First-principles data

PBEsol on HSE06 geometries run on diamond cubic silicon (#227), Si_i-Ge_Si complex, charge -1, spin 1/2, about Cs symmetry, nucleus: Si with 4 Si at 2.35 to 2.47 Å and 1 Ge at 2.53 Å, 2.53 Å from the atom with the most spin, mean of 2 alike (remark: probably depends on the cell's size; sensitive to the k-mesh; the isotropic part lacks core polarization) finished: isotropic ²⁹Si hyperfine coupling a = 8.46 MHz, axial ²⁹Si hyperfine coupling b (A∥ = a + 2b) = 0.33 MHz